When vacancy-assisted Mg migration in nickel monoaluminide (space group Pm3̄m, No. 221) (on Al's site, paired with a vacancy of Al) is calculated with PBEsol on r²SCAN geometries (remark: the same calculation in r2SCAN missed its lab check; an upper bound), the diffusion activation energy at constant vacancy concentration is 1.96 eV.
When the reaction NH2(surface) + HCl(g) → Cl(surface) + NH3(g) on (0001) surface of AlN, three quarters of its topmost aluminum atoms capped by NH₂ and the remainder by NH₃, after exchanging 1.0 NH₂ per square nanometer for chlorine (1.00 nm² cell) is calculated with HSE06//r²SCAN+rVV10 (remark: not checked against measurements; the polar slab has an unscreened field), the mean differential reaction energy over the range from zero to this coverage is -1.12 eV.
We ran r²SCAN on an O atom (bonded to 1 In and 2 Ga; 2.83 Å from the defect) at an O vacancy holding one H (charge +1; as H on metal; the missing O was bonded to 2 In, 1 Ga and 1 Zn; nearest metals Zn at 2.1 Å, Ga at 2.2 Å, In at 2.6 Å, In at 2.7 Å and Ga at 3.3 Å) in low-density a-InGaZnO₄ (ρ = 4.75 g/cm³) (remark: not checked against measurements; a learned potential made the glass; without the cell's charged background, about 0.2 eV higher per unit of positive charge; with the core hole its sign may differ) and found that its initial-state chemical shift of the O 1s binding energy from its mean in the defect-free film is -0.03 eV and its initial-state O 1s core-level binding energy shift relative to the same atom in the defect-free structure is -0.09 eV.
When 6.25 cat.% Y-doped tetragonal (P42/nmc) HfO₂ with charge-compensating vacancies on 1.56% of the oxygen sites and the dopants filling consecutive cation planes perpendicular to the c axis of the polar phase (stress-free, Hf30Y2O63 cell) is calculated with r²SCAN+rVV10 (remark: not checked against measurements; the cell is held, and may deform if free), the ε∞ (mean) is 4.70.
When the lanthanum nickel silicide LaNi₂Si₂ (space group I4/mmm, No. 139) (r2SCAN structure) is calculated with PBEsol, the average Fermi velocity is 4.73 ×10⁵ m/s.
We ran r²SCAN on an O atom (bonded to 1 In and 3 Zn; 2.84 Å from the defect) at interstitial H (charge +1; as a hydroxyl; nearest metals Zn at 2.4 Å, Zn at 2.4 Å, Zn at 2.4 Å, In at 2.5 Å and In at 2.7 Å) in non-crystalline In-Zn oxide of metal composition In:Zn = 1:3 (remark: not checked against measurements; a learned potential made the glass; without the cell's charged background, about 0.2 eV higher per unit of positive charge; with the core hole its sign may differ) and found that its initial-state chemical shift of the O 1s binding energy from its mean in the defect-free film is 0.14 eV and its initial-state O 1s core-level binding energy shift relative to the same atom in the defect-free structure is 0.11 eV.
When the H + V system (two neutral atoms in free space) (lowest electronic state found, head-on collision, by centre-of-mass energy) is calculated with scalar-relativistic PBE0 (remark: not checked against measurements), the minimum approach distance at an energy of 1000 eV is 0.1444 angstrom and the minimum approach distance at an energy of 3000 eV is 0.0697 angstrom.
We ran r²SCAN+rVV10 on untwisted double-layer WS₂ with staggered AbA BcB stacking order (under a vertical pressure of 1 GPa, sites lettered from the bottom, anions in capitals) (remark: not checked against measurements) and found that its sheet density of electrons donated by the lower layer to the upper layer is 2.21 ×10¹² cm⁻².
We ran PBEsol on a single Rh adatom on Rh(111) at an O coverage of 0.25 ML (remark: the added element's arrangement is assumed) and found that its shortest adatom–O bond length at the saddle point of the hop with the lowest activation energy is 1.85 angstrom, its perpendicular height at the transition state for the most favourable hop, referenced to the clean surface's highest atom is 0.70 angstrom, its QTAIM (Bader) charge at the saddle point of the lowest-barrier hop is 0.39 e and its absolute value of the Hirshfeld-projected spin moment on the adatom, easiest-hop TS is 0.00 μ_B.
When Y3Ag3Ga8 (space group Immm) (r2SCAN structure, axes a < b < c) is calculated with LAK + Boltzmann transport with a constant mean free path (remark: the same calculation in r2SCAN missed its lab check), the Hall carrier density at 295 K from the absolute value of the average Hall coefficient is 0.550 ×10²² cm⁻³ and the Hall-effect mobility at 295 K per nm of carrier mean free path is 3.43 cm²/Vs.
When a surface O atom (bonded to H and 3 Mg; level with the surface's top heavy atom; one of 12 alike) of hydroxylated (111)-oriented MgO slab with 13.1 bridged OH groups per nm² is calculated with PBEsol ΔSCF on r²SCAN+rVV10 geometries, the vacuum-referenced O 1s core-level binding energy calibrated against one experimental peak is 534.40 eV and the O 1s core-level shift with respect to the substrate line is 2.04 eV.
We ran ωB97M(2)//PBE0-D3(BJ) on gaseous CoI3 (remark: a ground state's spin is unsure; the program warned about an electronic state) and found that its energy of the quintet relative to the triplet is -41.1 kJ/mol.
We ran r²SCAN on a Ga atom (bonded to 4 O; 3.68 Å from the defect) at an O vacancy holding one H (charge -1; as H on metal; the missing O was bonded to 3 In; nearest metals In at 1.4 Å, In at 2.1 Å, In at 2.3 Å, Zn at 2.9 Å and Zn at 3.3 Å) in a-In–Ga–Zn–O with cation ratio In:Ga:Zn = 4:2:3 (remark: not checked against measurements; a learned potential made the glass; it may ionize in a larger cell; metals trap two of the electrons, and in HSE06 such forms are almost never as stable as charge +1; without the cell's charged background, about 0.2 eV higher per unit of positive charge; with the core hole its sign may differ) and found that its initial-state chemical shift of the Ga 1s binding energy from its mean in the defect-free film is 0.10 eV and its initial-state Ga 1s core-level binding energy shift relative to the same atom in the defect-free structure is -0.02 eV.
When loss of hydrogen to the surface, cyclo[CH(CH₂CH₃)CH₂CH₂CH₂CH₂]* → cyclo[C(CH₂CH₃)CH₂CH₂CH₂CH₂]* + H*, on Ni-terminated δ-Ni₂Si(100) (axes b < a < c) is calculated with harmonic transition-state theory on r²SCAN+rVV10//rev-vdW-DF2 (remark: the same calculation in rev-vdW-DF2 missed its lab check on barriers), the log10(k1/s⁻¹), forward step, T = 200 °C is 4.2, the log10(k1/s⁻¹), forward step, T = 300 °C is 5.6, the log10(k1/s⁻¹), forward step, T = 400 °C is 6.5, the log10(k_rev/s⁻¹) at 300 °C, per site at unit coverages is 7.4 and the log10 of the reaction probability per gas-surface collision at 300 °C is -2.4.
When the reaction Ir(EtCp)(chd)* + H* → Ir(chd)* + EtCpH* on Ir(111) (EtCpH: 1-ethylcyclopentadiene, chd: 1,3-cyclohexadiene) is calculated with RPBE//rev-vdW-DF2 (remark: this method puts whole depositions too far uphill), the reaction energy E_rxn, non-interacting separate adsorbates is -1.89 eV.
When the surface reaction AlH₂(CH₂CHCH₂)_ads → AlH₂_ads + CH₂CHCH₂_ads at the Al/Ir-terminated (110) surface of IrAl is calculated with optB88-vdW//rev-vdW-DF2 (remark: the same calculation in rev-vdW-DF2 missed its lab check; the barrier may be far too high, as the path may not begin at the reactant's lowest pose; an earlier saddle may be higher), the TS energy vs. gas-phase reactant is -2.26 eV.